{"formula": "ferroelectric orthorhombic hafnia", "case": "Zr–F defect pair (Zr_Hf–F_O), charge 0, spin 1/2, on the O site with 3 Hf at a mean 2.10 Å, about C1 symmetry, nucleus: O with 3 Hf at 2.13 to 2.18 Å and 1 Zr at 2.19 Å, 2.19 Å from the atom with the most spin", "xc": "HSE06", "remark": "the electron may be partly the host's own", "principal ¹⁷O hyperfine value (smallest in size) [MHz]": 3.24, "principal ¹⁷O hyperfine value (middle in size) [MHz]": 4.80, "principal ¹⁷O hyperfine value (largest in size) [MHz]": -15.6, "core-polarization part of the isotropic ¹⁷O hyperfine coupling [MHz]": 3.67}
{"formula": "monoclinic zirconium dioxide", "case": "Zr-site vanadium, charge -1, spin 1, about C1 symmetry, nucleus: O with 1 V at 2.13 Å and 3 Zr at 2.13 to 2.24 Å, 2.13 Å from the atom with the most spin", "xc": "HSE06", "principal ¹⁷O hyperfine value (smallest in size) [MHz]": -0.62, "principal ¹⁷O hyperfine value (middle in size) [MHz]": 1.93, "principal ¹⁷O hyperfine value (largest in size) [MHz]": 4.43, "core-polarization part of the isotropic ¹⁷O hyperfine coupling [MHz]": -0.17}
{"formula": "θ-aluminum oxide", "sg": "C2/m", "case": "vacancy–N defect pair (V_Al–N_O), charge -2, spin 1, on the Al site with 4 O at a mean 1.77 Å and the O site with 3 Al at a mean 1.83 Å, about Cs symmetry, nucleus: O with 4 Al at 1.80 to 2.03 Å, 2.68 Å from the atom with the most spin, mean of 2 alike", "xc": "HSE06", "principal ¹⁷O hyperfine value (smallest in size) [MHz]": -1.87, "principal ¹⁷O hyperfine value (middle in size) [MHz]": -2.01, "principal ¹⁷O hyperfine value (largest in size) [MHz]": -8.67, "core-polarization part of the isotropic ¹⁷O hyperfine coupling [MHz]": 1.50}